DFT results

MACE-MPA-0 (machine-learned potential) run on hexagonal InGaO3 in #194 finished: lowest ω_opt(Γ) (< 0 if imaginary) = 81.27 cm-1